Computed values

[r2SCAN meta-GGA] Zn2Pt2MgY (P-3m1): permittivity at 633 nm (ε1) = -6.0, permittivity at 633 nm (ε2) = 17
[HSE06 hybrid DFT] Sc3C2F (Immm): calculated band gap = 0.30 eV
[r2SCAN meta-GGA] Li2CeHfSe4 (P2/m): electrons per atom (filled shells, Ce 5d) = 2.0, electrons per atom (filled shells, Ce 4f) = 1.2, band centre from the Fermi level (filled shells, Ce 4f) = -0.79 eV, electrons per atom (filled shells, Hf 5d) = 2.7, electrons per atom (filled shells, Se 4p) = 4.7, band centre from the Fermi level (filled shells, Se 4p) = -4.12 eV
[r2SCAN meta-GGA] Mo3GaS6 (Imm2): nearest neighbours (Ga–S) = 2.17 Å, nearest neighbours (Mo–S) = 2.28 Å
[r2SCAN meta-GGA] InPtY4Ge4 (C2/m): states at the Fermi level = 0.39 per eV per atom
[r2SCAN+U shifted to the HSE06 gap] Ba2LaMoO6 (C2/m): refractive index at long wavelengths = 2.19, electronic permittivity = 4.78, refractive index at 589 nm = 2.27, birefringence at long wavelengths = 0.063, birefringence at 589 nm = 0.077, onset of direct absorption at 1 per μm = 3.11 eV
[r2SCAN+rVV10] NbTaCTe2 (P3m1): formation energy = -0.59 eV/atom
[r2SCAN meta-GGA] IrPt3O8 (P63mc): electron mass (in the ab plane) = 13 m_e, electron mass (along c) = 25 m_e
[r2SCAN meta-GGA] MoV4Ti (P21/m): electrons per atom (filled shells, Ti 3d) = 3.0, band centre from the Fermi level (filled shells, Ti 3d) = -1.57 eV, electrons per atom (filled shells, V 3d) = 3.9, band centre from the Fermi level (filled shells, V 3d) = -1.59 eV, electrons per atom (filled shells, Mo 4d) = 5.5, band centre from the Fermi level (filled shells, Mo 4d) = -2.15 eV
[r2SCAN meta-GGA] SrLa4Pt4 (I4/m): states at the Fermi level = 0.65 per eV per atom
[r2SCAN meta-GGA] Fe3Co3Ge2 (Pmmm): electrons per atom (filled shells, Fe 3d) = 6.8, band centre from the Fermi level (filled shells, Fe 3d) = -2.86 eV, electrons per atom (filled shells, Co 3d) = 7.9, band centre from the Fermi level (filled shells, Co 3d) = -2.32 eV, electrons per atom (filled shells, Ge 4s) = 1.4, band centre from the Fermi level (filled shells, Ge 4s) = -9.99 eV
[r2SCAN+rVV10] C10H11NOS (P-1): electron effective mass = 3.30 m_e
[r2SCAN+rVV10] BeRbBr3 (C2/m): volume = 29.5 Å³/atom
[r2SCAN meta-GGA] KNa(SH)2 (C2/m): r2SCAN gap without the coupling = 3.81 eV
[HSE06 hybrid DFT] Ru3PaBa4O12 (Cm): calculated band gap = 1.66 eV
[r2SCAN meta-GGA] Zr3MgY2N6 (C2/m): permittivity at 633 nm (ε1) = -0.20, permittivity at 633 nm (ε2) = 0.94
[HSE06 hybrid DFT] Mg2CrBr6 (C2/m): sizes of the largest moments within atomic spheres (Cr) = 3.57 μB
[r2SCAN meta-GGA] IrMn3Nb2 (C2/m): mean Bader charge (Nb) = 0.90 e, mean Bader charge (Mn) = 0.04 e, mean Bader charge (Ir) = -1.94 e
[r2SCAN meta-GGA] Zn5Gd4Ge6 (Cmc21): magnetic moment = 0.00 μB/atom
[r2SCAN meta-GGA] PtTlKF6 (P-31c): electron mass (in the ab plane) = 3.6 m_e, electron mass (along c) = 3.0 m_e
[r2SCAN+rVV10] V2AlTe4 (Fd-3m): formation energy = -0.55 eV/atom
[r2SCAN meta-GGA] Eu2O6S (C2/c): mean Bader charge (Eu) = 2.13 e, mean Bader charge (S) = 4.09 e, mean Bader charge (O) = -1.39 e
[r2SCAN meta-GGA] YBS3 (P21/c): bulk over shear modulus = 1.93, longitudinal sound speed = 5.51 km/s, transverse sound speed = 3.05 km/s, mean sound speed = 3.40 km/s, Debye temperature = 377 K, minimum lattice thermal conductivity = 0.90 W/(m K)
[r2SCAN+rVV10] W3Te2Se4 (P3m1): calculated least direct gap = 0.79 eV, calculated band gap with spin-orbit coupling = 0.55 eV